Simulation summary

Within harmonic transition-state theory on RPBE//rev-vdW-DF2, the elementary step Si2H6* → SiH3SiH2* + H* on I-covered Mo(321) with 6.3 preadsorbed I atoms per nm² (surface cell area 1.11 nm²) (remark: the layer rearranges into a higher form than its reference, and a lower one may exist; an adsorbate has partly split; the saddle is mainly another motion than the bond's breaking) is found to have a log10 of the site-normalized backward rate constant in s⁻¹ at unit coverages, 300 °C of 4.6. the process HF + SiF3(SiF3) → SiHF3 + SiF4 in the aqueous phase (undissociated species, c = 1 mol/L, pure H2O as implicit solvent only) was studied in ωB97M-V/C-PCM//B3LYP-D4 (remark: checked against only a few measurements), where its ΔG_rxn at 25 °C equals -168.6 kJ mol⁻¹. Within r²SCAN-D4//ωB97X-D3(BJ), the gas-phase dissociative electron attachment e⁻ + HfCl3(hmds) → HfCl2(hmds)⁻ + Cl (hmds: bis(trimethylsilyl)amido) (remark: not checked against measurements) is found to have a reaction threshold energy from thermochemistry at 0 K of 4.37 eV. Within HSE, the Zn_Ga–Va_Ga center in wurtzite gallium nitride in P6_3mc, No. 186 (N↑ − N↓ equivalent to 2 μB at q = -2 and 1 μB at q = -3, higher-lying local minimum at q = -3) (remark: the pair isn't bound at some charges; such values missed their lab check) is found to have a luminescence band width at 0 K for capture of a hole by the defect with charge -3 of 0.37 eV.